With DFT-r2SCAN, we obtain for CuSbF6 in Ia-3 a calculated density of 4.97 g/cm³, a ΔE vs. competing phases of 104 meV per atom, an atomization energy per atom of 3.60 eV atom⁻¹ and a DOS at EF of 0.11 per eV per atom.